DFT results

tetragonal La3YIn4 (P4/mmm), +1.5% [100] uniaxial strain
functional: DFT (PBEsol)
density of states within about 0.2 eV of the Fermi energy: 0.559 states/eV per atom
strain-induced change in total energy: 0.497 meV per atom
σ_uniaxial (tensile > 0): 0.317 GPa

AlScPt2Ga2 (P-3m1), on the lattice of MgScPt2Ga2
functional: DFT-LDA
density of states within about 0.2 eV of the Fermi energy: 0.427 states/eV per atom

A15 Cr3Ge
functional: SCAN
density of states within about 0.2 eV of the Fermi energy: 0.714 states/eV per atom

cubic V3Pt (Pm-3m)
functional: DFT-LDA
density of states within about 0.2 eV of the Fermi energy: 1.565 states/eV per atom
mean Fermi speed: 2.773 10⁵ m/s

tetragonal TiW8 (I4/mmm)
functional: SG4
density of states within about 0.2 eV of the Fermi energy: 0.345 states/eV per atom

rhombohedral TaSe2 (R3m), P = 6 GPa
functional: HSE06+D3(BJ)
density of states within about 0.2 eV of the Fermi energy: 0.579 states/eV per atom
mean Fermi speed: 3.889 10⁵ m/s
Voigt–Reuss–Hill shear modulus: 60.22 GPa
E_VRH: 149.8 GPa
elastic stiffness coefficient c11: 221.6 GPa
elastic stiffness coefficient c12: 70.68 GPa

tetragonal BaIr2BAs (I4mm)
functional: r2SCAN+rVV10
density of states within about 0.2 eV of the Fermi energy: 0.273 states/eV per atom

hexagonal Hf3Zr3CoBi2 (P-62m), +1% equibiaxial strain in (0001)
functional: DFT (PBEsol)
density of states within about 0.2 eV of the Fermi energy: 0.717 states/eV per atom
strain-induced change in total energy: 2.590 meV per atom
half-trace of the in-plane stress tensor (compression negative): 2.197 GPa

tetragonal YNi2B2C (I4/mmm), shear strain of +3% between the [001] and [100] directions
functional: DFT (PBEsol)
density of states within about 0.2 eV of the Fermi energy: 0.476 states/eV per atom
strain-induced change in total energy: 1.858 meV per atom
shear stress σs: 1.878 GPa

monoclinic WAg2Ni2 (C2/m), -2% equibiaxial strain in (001)
functional: DFT (PBEsol)
density of states within about 0.2 eV of the Fermi energy: 0.368 states/eV per atom
strain-induced change in total energy: 6.676 meV per atom
half-trace of the in-plane stress tensor (compression negative): -3.324 GPa

hexagonal ordered Mo0.5W0.5C (P-6m2), at the lattice parameters of NbMoC2
functional: r2SCAN meta-GGA
density of states within about 0.2 eV of the Fermi energy: 0.189 states/eV per atom
mean Fermi speed: 4.903 10⁵ m/s
Voigt–Reuss–Hill shear modulus: 242.2 GPa
E_VRH: 574.8 GPa
elastic stiffness coefficient c11: 575.4 GPa
elastic stiffness coefficient c12: 160.4 GPa

orthorhombic VMo6Cr (Cmmm)
functional: r2SCAN meta-GGA
density of states within about 0.2 eV of the Fermi energy: 0.565 states/eV per atom
Voigt–Reuss–Hill shear modulus: 118.9 GPa
E_VRH: 309.9 GPa
νH: 0.303
longitudinal wave speed cL in a polycrystal: 6.659 km/s
transverse elastic wave velocity in the polycrystal: 3.540 km/s

orthorhombic Ti5VSn2O2 (Amm2), P = 6 GPa
functional: DFT (PBEsol)
density of states within about 0.2 eV of the Fermi energy: 0.676 states/eV per atom

tetragonal Zr4PtCu (I422), -1% equibiaxial strain in (100)
functional: HSE06 hybrid DFT
density of states within about 0.2 eV of the Fermi energy: 0.690 states/eV per atom

monoclinic Pt3AgCu4 (P2/m)
functional: WC
density of states within about 0.2 eV of the Fermi energy: 0.400 states/eV per atom

Nb2Fe2In (P4/mbm)
functional: BEEF-vdW
density of states within about 0.2 eV of the Fermi energy: 0.875 states/eV per atom

orthorhombic Co3GeSi (Cmcm), -1.6% equibiaxial strain in (001)
functional: DFT (PBEsol)
density of states within about 0.2 eV of the Fermi energy: 0.541 states/eV per atom
spin polarization ratio near the Fermi energy: -3.21 %
maximum spin magnetic moment on a single atom: 0.600 μB
half-trace of the in-plane stress tensor (compression negative): -5.483 GPa

orthorhombic MnFe3Pt3Ni (Pmm2)
functional: v2-sregTM
density of states within about 0.2 eV of the Fermi energy: 0.619 states/eV per atom
spin polarization ratio near the Fermi energy: -34.15 %
maximum spin magnetic moment on a single atom: 3.480 μB

AuZn3 (Pmm2)
functional: AM05
density of states within about 0.2 eV of the Fermi energy: 0.216 states/eV per atom
mean Fermi speed: 12.14 10⁵ m/s

monoclinic Hf2WCo3AlGe2 (Pm)
functional: HSE03
density of states within about 0.2 eV of the Fermi energy: 0.270 states/eV per atom

monoclinic Ru2CuAl6 (C2/m), uniaxial ε_[100] = +2.4%, ε⊥ = 0
functional: vdW-DF-cx
density of states within about 0.2 eV of the Fermi energy: 0.223 states/eV per atom
strain-induced change in total energy: 6.763 meV per atom
σ_uniaxial (tensile > 0): 6.232 GPa

tetragonal Ti4FeAl5 (P4/mmm)
functional: PBEsol+SOC
density of states within about 0.2 eV of the Fermi energy: 0.924 states/eV per atom

hexagonal Ru7Co3 (P-6m2)
functional: DFT (PBEsol)
density of states within about 0.2 eV of the Fermi energy: 0.968 states/eV per atom
spin polarization ratio near the Fermi energy: -5.91 %
maximum spin magnetic moment on a single atom: 1.164 μB

tetragonal Ta4RuFe3 (P4/mmm)
functional: mBEEF
density of states within about 0.2 eV of the Fermi energy: 0.601 states/eV per atom
spin polarization ratio near the Fermi energy: 48.62 %
maximum spin magnetic moment on a single atom: 1.830 μB